Task: estimate the r2SCAN meta-GGA result for Zr5NiSn3 [P63/mcm].
Answer: bare Drude plasma energy 2.90 eV, unscreened plasma energy (minimum over polarisation directions) 1.98 eV, energy of the lowest-lying plasmon 16.20 eV, fraction of incident sunlight absorbed by an opaque specimen 48 %, luminous transmittance of a 10 nm thick film 25 % and hyperbolic window width 0.00 eV

Task: estimate the r2SCAN meta-GGA result for Ag3Cu2Sc3 [P-62m, no. 189].
Answer: bare Drude plasma energy 3.18 eV, unscreened plasma energy (minimum over polarisation directions) 2.80 eV, energy of the lowest-lying plasmon 10.88 eV, −ε′/ε″ (633 nm) 0.30, fraction of incident sunlight absorbed by an opaque specimen 38 % and luminous transmittance of a 10 nm thick film 32 %